crystal; symmetry; system; theory; remark; result
Cs2CaS2; Ibam; on the lattice of Cs2CaSe2; DFT-PBEsol; without LO-TO splitting; top zone-centre optical mode 281 cm⁻¹
La2AsSb; R-3m; -; DFT-r2SCAN; -; V/N 32.5 Å³ per atom
Zr₂Co; I4/mcm; -; DFT-HSE06; without LO-TO splitting; top zone-centre optical mode 212 cm⁻¹
CsTlK2I4; P2/m; -; DFT-HSE06; without LO-TO splitting; top zone-centre optical mode 109 cm⁻¹